First-principles data

Al on Mo's site in a stack of monoclinic HfO2(010) between Mo(110) electrodes with 5.6 more O per nm², in the electrode's outer plane at interface 1, at a site bonded to 9 Mo + 2 O, 9.4×10¹³ per cm²; GGA-PBEsol (remark: one site in one model; not checked against measurements); formation energy at the electrode's Fermi level (against fcc Al and bcc Mo) -1.03 eV
Al-for-Ti substitution in a metal-insulator-metal structure (TiN(111) electrodes, orthorhombic Hf0.5Zr0.5O2, 5.6 excess O per nm²), in the electrode's outer plane at interface 1, at a site bonded to 3 N + 3 O, 6.3×10¹³ per cm²; LAK (remark: one site in one model; not checked against measurements); defect formation energy with EF at the electrode's Fermi level, referenced to bulk fcc Al and hcp Ti 1.24 eV
interstitial O in a stack of monoclinic HfO2(010) sandwiched between TiN(001) electrodes, 2.3 Å inside the electrode from interface 1, 9.4×10¹³ per cm²; HSE06 hybrid DFT (remark: one site in one model; the defect moves or rebonds away from this site; not checked against measurements); formation energy with the electron reservoir at the electrode Fermi level and O2 molecules as the atomic reservoir 0.37 eV
C on O's site in a stack of amorphous HfO2 between Pt(111) electrodes, 1.2 Å from the electrode's outer plane at interface 1, at a site bonded to 2 Hf + 1 Pt, 9.9×10¹³ per cm²; LAK (remark: one site in one model; the defect moves or rebonds away from this site; includes another atom's leaving its site; includes a wider rearrangement of the stack; run without spin; not checked against measurements); formation energy E_form at the metal electrode's Fermi level (chemical potentials from graphite and the O2 molecule) 2.83 eV
Nb substituting for Hf in amorphous HfO2 sandwiched between Ru(0001) electrodes, 2.5 Å from the electrode's outer plane at interface 1, at a site bonded to 5 O + 3 Ru, 10.5×10¹³ per cm²; r2SCAN meta-GGA (remark: one site in one model; not checked against measurements); formation energy at the electrode's Fermi level (against bcc Nb and hcp Hf) 2.40 eV
interstitial O in a stack of monoclinic ZrO2(010) sandwiched between TiN(001) electrodes, 4.1 Å inside the electrode from interface 1, 9.2×10¹³ per cm²; GGA-PBEsol (remark: one site in one model; the defect moves or rebonds away from this site; only metastable here; not checked against measurements); formation energy with the electron reservoir at the electrode Fermi level and O2 molecules as the atomic reservoir 1.34 eV
Si_Hf defect in a W(110)/monoclinic HfO2(010)/W(110) capacitor (O excess of 5.6 nm⁻²), 2.0 Å from the electrode's outer plane at interface 1, at a site bonded to 6 O, 9.4×10¹³ per cm²; GGA-PBEsol (remark: one site in one model; includes another atom's leaving its site; includes a wider rearrangement of the stack; not checked against measurements); defect formation energy at the Fermi level of the electrode, relative to Si and hcp Hf 2.87 eV
Y on Hf's site in a stack of monoclinic HfO2(001) between Ti3AlC(001) electrodes, 2.9 Å from the electrode's outer plane at interface 1, at a site bonded to 6 O, 7.5×10¹³ per cm²; LAK (remark: one site in one model; not checked against measurements); formation energy at the electrode's Fermi level (against hcp Y and hcp Hf) -1.05 eV
O on N's site in a stack of amorphous SiO2 between TiN(001) electrodes with 1.7 more O per nm², 4.2 Å inside the electrode from interface 2, at a site bonded to 6 Ti, 8.6×10¹³ per cm²; GGA-PBEsol (remark: one site in one model; not checked against measurements); defect formation energy at the electrode Fermi level, referenced to O2 and N2 molecules -1.47 eV
O site occupied by F in a stack of amorphous SiO2 between two TaN(001) contacts with an extra 4.0 O per nm², 2.5 Å from the electrode's outer plane at interface 1, at a site bonded to 1 Si + 1 Ta, 8.0×10¹³ per cm²; r2SCAN meta-GGA (remark: one site in one model; not checked against measurements); defect formation energy at the electrode Fermi level, referenced to F2 and O2 molecules 0.30 eV
N substituting for O in a stack of amorphous Al2O3 sandwiched between Mo(110) electrodes, with 6.2 nm⁻² of excess O, 1.0 Å from the electrode's outer plane at interface 1, at a site bonded to 1 Al + 3 Mo, 8.9×10¹³ per cm²; HSE06 hybrid DFT (remark: one site in one model; the defect moves or rebonds away from this site; includes a wider rearrangement of the stack; not checked against measurements); defect formation energy at the electrode Fermi level, referenced to N2 and O2 molecules 2.05 eV
H_O defect in an MIM stack of orthorhombic Hf0.5Zr0.5O2 between W(001) electrodes, 1.9 Å from the electrode's outer plane at interface 1, at a site bonded to 2 Hf + 1 W, 7.5×10¹³ per cm²; HSE06 hybrid DFT (remark: one site in one model; not checked against measurements); defect formation energy at the electrode Fermi level, referenced to H2 and O2 molecules 4.26 eV